Simulation summary

r2SCAN run on YCoAl (Pnma, No. 62) finished: volume = 18.4 Å³ per atom
r²SCAN+rVV10 run on C10H12O4 (P21/c, No. 14) finished: volume = 8.3 Å³ per atom